Computed values

Formula; Symmetry; Method; ΔHf [eV/atom]
MgSrCu2; P63/mmc; DFT (LDA); -0.06
AgAl3Bi2Te2; P-4m2; DFT (r2SCAN); -0.20